Calculated properties

Cu2USi2 [I4/mmm] by DFT (r2SCAN) => optical reflectance for 589 nm light 50.77 %, refractive index at 589 nm 3.618, extinction coefficient κ (λ = 589 nm) 2.841, refractive index at 193 nm 2.021, extinction coefficient κ (λ = 193 nm) 2.379
WNbZr10 [P-1] by DFT (PBEsol) => bulk modulus K 101 GPa
RhHfGe [Pnma] by vdW-DF2 (remark: doubtful: it includes the strain energy of another functional's geometry) => E_f -0.57 eV/atom
W2TiS6 [P-6m2] by hybrid DFT (HSE06) (remark: doubtful: it includes the strain energy of another functional's geometry) => E_f -1.01 eV/atom
HNiTe2 [Pmn21] by BEEF-vdW (remark: doubtful) => extinction coefficient κ (λ = 589 nm) 2.517
ZnIrBe2O6 [R-3] by MACE-MPA-0 (machine-learned potential) => mean atomic volume 9.8 Å^3/atom
PtSnS4 [P-4m2] by DFT (PBEsol) => electron effective mass 0.55 m₀
MoNb2HfC4 [C2/m], ε_[001] = +1.5%, uniaxial by vdW-DF-C09 => DOS near E_F (about ±0.2 eV) 0.420 states/eV per atom, strain energy 3.155 meV per atom, stress along the uniaxial loading direction (positive for tension) 5.992 GPa
SiH3Br [Cmc21] by rVV10 (remark: without LO-TO splitting) => maximum zone-center phonon frequency (no LO-TO splitting) 2225 cm⁻¹
TaMo3S7Te [P3m1] by r²SCAN+D3(BJ) => unit-cell edge length a 3.253 Å, length of lattice vector c 24.89 Å, density ρ 5.976 g/cm^3, average nearest-neighbor distance 2.446 Å
NbLi2F6 [P-31m] by PET-OMAD-S (machine-learned potential) => single-crystal elastic constant C44 41.34 GPa, Poisson's ratio ν_H in the Hill approximation 0.273, speed of sound (longitudinal, polycrystalline) 5.180 km s⁻¹, polycrystalline shear wave velocity 2.893 km s⁻¹, Debye temperature from elastic constants 434.1 K
AlPd2Mn [I4/mmm] by DFT (PBEsol) => DOS near E_F (about ±0.2 eV) 0.369 states/eV per atom, average Fermi velocity 5.189 10⁵ m/s, spin polarization near the Fermi level -18.85 %, maximum local spin moment 3.639 μ_B, magnetocrystalline anisotropy per atom (positive favours an easy axis over an easy plane) -0.071 meV per atom, MAE per unit volume (positive for easy-axis anisotropy) -0.805 MJ/m³; vs expt.: AlPd2Mn (phase not stated): ordered moment 4.4 μB (for Mn, disordered, neutron diffraction)
In2Sc3N5 [Immm], +1.5% (100) biaxial strain by DFT (PBEsol) (remark: without LO-TO splitting) => maximum zone-center phonon frequency (no LO-TO splitting) 587 cm⁻¹
GaIn5As6 [P3m1] by r²SCAN+D4 (remark: doubtful: it includes the strain energy of another functional's geometry) => E_f -0.36 eV/atom
Ni3Fe4Mn [C2] by PBEsol+DMFT => largest long-lived d-shell local moment in the paramagnetic state 3.169 μ_B, largest instantaneous d-shell magnetic moment 3.438 μ_B
Ta2CaKO6 [Fm-3m] by MACE-MPA-0 (machine-learned potential) => speed of sound (longitudinal, polycrystalline) 6.609 km s⁻¹, polycrystalline shear wave velocity 3.588 km s⁻¹, Debye temperature from elastic constants 506.5 K